First-principles data

| formula | symmetry | system | method | shortest Hf–neighbor distance in the first coordination shell [angstrom] | maximum distance from Hf to its first-shell neighbors [angstrom] |
|---|---|---|---|---|---|
| VHf<sub>3</sub>S<sub>4</sub>Te<sub>4</sub> | P3m1, #156 | [11-20]–[0001] shear strain: +3.6% | r2SCAN+rVV10 | 2.520 | 2.568 |